DFT results

| crystal | symmetry | system | functional | contrast of the reflectance between polarisations at 800 nm [points] |
|---|---|---|---|---|
| NiAlSi | F-43m, #216 | - | r2SCAN | 0 |
| Ca2Al3Hf18N23 | R3m, #160 | wavelength: 800, thickness: 10 | r2SCAN | 0 |